First-principles data

## Cr3N2 (space group #166)
LDA results
DOS near E_F (about ±0.2 eV): 0.778 states/eV per atom

## VPd (space group Pmma)
HSE12 results
DOS near E_F (about ±0.2 eV): 0.854 states/eV per atom
mean Fermi velocity ⟨v_F⟩: 4.107 10⁵ m/s

## Pd5CdSe (space group #123), lattice parameters set to Pd5InSe values
rSCAN results
DOS near E_F (about ±0.2 eV): 0.305 states/eV per atom

## CaCo2O6 (space group #162), lattice parameters set to CaIr2O6 values
r²SCAN results
DOS near E_F (about ±0.2 eV): 0.589 states/eV per atom
spin polarization near the Fermi level: -100 %
highest spin moment of any atom: 1.156 μB

## Sc4CS3 (space group #139)
GGA-PBEsol results
DOS near E_F (about ±0.2 eV): 0.348 states/eV per atom
arithmetic mean of the Voigt and Reuss shear moduli: 80.45 GPa
Young's modulus E in the Hill approximation: 195.8 GPa
elastic stiffness constant C11: 283.9 GPa
elastic stiffness constant C12: 38.65 GPa
elastic stiffness constant C13: 39.20 GPa

## Zn2Al7 (space group P-31m)
MS2 results
remark: doubtful
DOS near E_F (about ±0.2 eV): 0.350 states/eV per atom

## white tin (elemental tin), uniaxial strain ε = +1% along [001]
r²SCAN results
DOS near E_F (about ±0.2 eV): 0.444 states/eV per atom
mean Fermi velocity ⟨v_F⟩: 13.06 10⁵ m/s
energy relative to the unstrained structure: 0.325 meV per atom
axial stress under uniaxial loading (tensile positive): 0.678 GPa

## Au2CuSbSe4 (space group #121)
r²SCAN+SOC results
DOS near E_F (about ±0.2 eV): 0.437 states/eV per atom

## Ta2CuRuNi2Ga2 (space group C222), on the lattice of V2CuRuNi2Ga2
LDA results
DOS near E_F (about ±0.2 eV): 0.481 states/eV per atom

## InB2P2Sb (space group #156)
r²SCAN results
DOS near E_F (about ±0.2 eV): 0.092 states/eV per atom

## PdNi2Sn4 (space group #166), 8 GPa
HSE12 results
DOS near E_F (about ±0.2 eV): 0.234 states/eV per atom

## AgZnGaSe3 (space group #8)
vdW-DF-cx results
DOS near E_F (about ±0.2 eV): 0.029 states/eV per atom

## WPt2 (space group Immm), -0.75% uniaxial strain along [100]
r²SCAN+SOC results
DOS near E_F (about ±0.2 eV): 0.529 states/eV per atom
mean Fermi velocity ⟨v_F⟩: 5.620 10⁵ m/s
energy relative to the unstrained structure: 1.059 meV per atom
axial stress under uniaxial loading (tensile positive): -3.043 GPa

## CsRb3K2As2 (space group P3m1), +2% uniaxial strain along [0001]
rev-vdW-DF2 results
DOS near E_F (about ±0.2 eV): 0.689 states/eV per atom

## CaNi2InZn2 (space group P-3m1)
LDA results
DOS near E_F (about ±0.2 eV): 0.423 states/eV per atom
arithmetic mean of the Voigt and Reuss shear moduli: 39.88 GPa
Young's modulus E in the Hill approximation: 102.8 GPa
elastic stiffness constant C11: 185.1 GPa
elastic stiffness constant C12: 75.35 GPa
elastic stiffness constant C13: 53.28 GPa

## SrAgIn2Ge (space group #107)
r²SCAN results
DOS near E_F (about ±0.2 eV): 0.207 states/eV per atom
directionally averaged bare plasma frequency: 4.096 eV
basal-plane Drude plasma energy ħω_p: 4.793 eV
intraband plasma frequency ω_p (E ∥ c): 2.094 eV
bulk resistivity × MFP, directional mean: 28.23 10⁻¹⁶ Ω m²
ab-plane ρ × λ: 20.93 10⁻¹⁶ Ω m²

## Mo2TiTe6 (space group #148)
LDA+SOC results
DOS near E_F (about ±0.2 eV): 0.553 states/eV per atom

## ZrNiAuAl (space group #187)
r²SCAN results
DOS near E_F (about ±0.2 eV): 0.453 states/eV per atom

## Ge3Si6C (space group #160)
r²SCAN results
DOS near E_F (about ±0.2 eV): 0.048 states/eV per atom

## BaSiF (space group R-3m)
GGA-PBEsol results
DOS near E_F (about ±0.2 eV): 0.182 states/eV per atom

## MoCu (space group P21/m)
SCAN results
DOS near E_F (about ±0.2 eV): 0.500 states/eV per atom
mean Fermi velocity ⟨v_F⟩: 4.749 10⁵ m/s

## YLaAl2Si2 (space group P-3m1)
LDA (VWN) results
DOS near E_F (about ±0.2 eV): 0.281 states/eV per atom

## RuGe2 (space group C2/m), -1% uniaxial strain along [100]
BLYP results
DOS near E_F (about ±0.2 eV): 0.370 states/eV per atom
energy relative to the unstrained structure: 1.176 meV per atom
axial stress under uniaxial loading (tensile positive): -1.941 GPa

## Sc2ZrN3 (space group #71), under uniaxial strain of -1.5% in the [010] direction, other dimensions fixed
HSE12s results
DOS near E_F (about ±0.2 eV): 0.156 states/eV per atom
energy relative to the unstrained structure: 4.272 meV per atom
axial stress under uniaxial loading (tensile positive): -8.231 GPa

## Ti2SSe3 (space group Pm), -3% uniaxial strain along [100]
HSE06+D3(BJ) results
DOS near E_F (about ±0.2 eV): 0.111 states/eV per atom
energy relative to the unstrained structure: 3.659 meV per atom
axial stress under uniaxial loading (tensile positive): -2.065 GPa

## TiVGe (space group I4/mmm), +0.5% uniaxial strain along [100]
HSE06 results
DOS near E_F (about ±0.2 eV): 0.413 states/eV per atom
energy relative to the unstrained structure: -0.041 meV per atom
axial stress under uniaxial loading (tensile positive): -0.097 GPa

## LaReSi2 (space group #63)
LDA results
DOS near E_F (about ±0.2 eV): 0.563 states/eV per atom

## LaCuN (space group #131)
r²SCAN results
DOS near E_F (about ±0.2 eV): 0.638 states/eV per atom
directionally averaged bare plasma frequency: 4.284 eV
basal-plane Drude plasma energy ħω_p: 4.641 eV
intraband plasma frequency ω_p (E ∥ c): 3.461 eV
bulk resistivity × MFP, directional mean: 12.45 10⁻¹⁶ Ω m²
ab-plane ρ × λ: 10.78 10⁻¹⁶ Ω m²

## BaSrNi2Si2 (space group P4mm), on the lattice of BaCaNi2Si2
GGA-PBEsol results
DOS near E_F (about ±0.2 eV): 0.730 states/eV per atom
directionally averaged bare plasma frequency: 3.928 eV
basal-plane Drude plasma energy ħω_p: 4.448 eV
intraband plasma frequency ω_p (E ∥ c): 2.592 eV
bulk resistivity × MFP, directional mean: 14.86 10⁻¹⁶ Ω m²
ab-plane ρ × λ: 12.11 10⁻¹⁶ Ω m²

## B2 cobalt monosilicide, [001]–[110] shear strain: +4.5%
OFR2 results
DOS near E_F (about ±0.2 eV): 0.792 states/eV per atom
mean Fermi velocity ⟨v_F⟩: 2.352 10⁵ m/s
spin polarization near the Fermi level: -67.48 %
highest spin moment of any atom: 0.695 μB
energy relative to the unstrained structure: 6.234 meV per atom
τ: 4.115 GPa

## RhPt4Al5 (space group #83)
HSE12s+SOC results
remark: doubtful
DOS near E_F (about ±0.2 eV): 0.237 states/eV per atom

## Zn2AuCu (space group #123)
rev-vdW-DF2 results
DOS near E_F (about ±0.2 eV): 0.245 states/eV per atom
mean Fermi velocity ⟨v_F⟩: 12.23 10⁵ m/s